Calculated properties

When Sc₂CrBe₃ [R-3m] is calculated with r2SCAN, the V/N is 14.2 A^3/atom.
When TlInCl2 [P21/m] is calculated with r²SCAN with spin-orbit coupling, the r2SCAN spin splitting at the valence band maximum is 0.000 meV, the Rashba parameter at the VBM (r2SCAN) is 0.00 eV Å, the conduction-band-edge spin splitting calculated with r²SCAN is 0.000 meV, the Rashba coupling strength αR at the bottom of the conduction band in r2SCAN is 0.00 eV Å and the valence-band-edge valley splitting calculated with r²SCAN is 0.000 meV.
When Ti₃Sn₂O₈ [R-3m] is calculated with r²SCAN+rVV10, the V/N is 15.0 A^3/atom.
When Ba₂Mg₁₄Zn₃ [R-3m] is calculated with r2SCAN, the V/N is 24.3 A^3/atom.
We ran r2SCAN on ordered Mg₀.₅Zn₀.₅MnGe [P4mm] and found that its maximum local magnetic moment is 3.48 μB, its saturation magnetization is 0.00 T, its magnitude of the spin polarisation P at the Fermi energy is 0.0 % and its energy by which FM order is favored over the best competing order is -81 meV per magnetic atom.
We ran HSE06 on LiMgAlF6 [P-31c] and found that its calculated bandgap is 10.30 eV.
We ran PBE on KNbN2 [I-42d] and found that its calculated direct gap Eg^dir is 2.25 eV.
When Mg₃B₂N₄ [P4₂/nnm] is calculated with r2SCAN, the formation energy from the elements is -0.99 eV per atom.
We ran r2SCAN on Sr7Ti2O11 [I4/mmm] and found that its D_calc is 4.93 g/cm³ and its cohesive energy Ec is 5.87 eV per atom.
We ran PBE on TaMnCo₂As₂ [P-4m2] and found that its D_calc is 9.20 g/cm³, its E_hull (compound itself excluded from the hull) is 17 meV atom⁻¹, its cohesive energy Ec is 4.98 eV per atom and its density of states at the Fermi level is 0.35 per eV per atom.
When Al₃VO₆ [R32] is calculated with PBE, the V/N is 9.1 A^3/atom.
When AgCuIBr [R3m] is calculated with r²SCAN+rVV10, the formation energy from the elements is -0.29 eV per atom.
We ran r2SCAN on Rb₂NaHoF₆ [I4/m] and found that its V/N is 17.0 A^3/atom.
When SrAuTeF [Cmme] is calculated with r²SCAN+rVV10, the D_calc is 7.72 g/cm³, the E_hull (compound itself excluded from the hull) is 48 meV atom⁻¹ and the cohesive energy Ec is 4.37 eV per atom.
When GdPdCu₄ [F-43m] is calculated with r2SCAN, the V/N is 14.5 A^3/atom.
We ran LDA against the same mixture on Sc2Hf5O13 [P1] (compare: mixture) and found that its E(compound) − E(competing-phase mixture) in DFT-LDA is 24 meV atom⁻¹.